When NbTi [No. 65] (+3% biaxial strain in the (010) plane) is calculated with DFT (PBEsol), the calculated band gap is 0.00 eV. We ran DFT (PBEsol) on an ultrathin sheet of GeTe3W (on the lattice of GeCrTe3) (remark: doubtful: the gap is so narrow that the bands may be crossed or inverted) and found that its calculated band gap is 0.03 eV. When BrCd4PTe2 [No. 25] (+2.4% uniaxial strain along [100], other dimensions held) is calculated with optB88-vdW, the calculated band gap is 0.21 eV. When GePd6Si2 [No. 189] (+2% biaxial strain in the (0001) plane) is calculated with r2SCAN+rVV10, the calculated band gap is 0.00 eV. Experimentally, unstrained O3SnSr (Pnma) has a band gap of 4.16 eV. We ran HSE06@PBE on O3SnSr [No. 74] (-3% biaxial strain in the (001) plane) and found that its calculated band gap is 3.72 eV. We ran PBEsol+D3(BJ) on O4Te3 [No. 47] (at 6 GPa) and found that its calculated band gap is 0.16 eV. When Ge2NiPd [No. 11] (-1% biaxial strain in the (001) plane) is calculated with DFT (PBE), the calculated band gap is 0.00 eV. We ran optB86b-vdW on InGa5N6 [P3m1] and found that its calculated band gap is 0.84 eV. We ran DFT-LDA on CGa4 [No. 215] (at 2 GPa) and found that its calculated band gap is 0.00 eV. When an ultrathin sheet of ordered W0.5Mo0.5Se2 (+0.75% uniaxial strain in its plane, at right angles to a shortest lattice vector) is calculated with WC, the calculated band gap is 1.44 eV. We ran WC on an ultrathin sheet of CoO2 (+3.2% uniaxial strain in its plane, at right angles to a shortest lattice vector) and found that its calculated band gap is 0.00 eV. When CO2 [No. 46] is calculated with HSE06@PBE, the calculated band gap is 9.44 eV.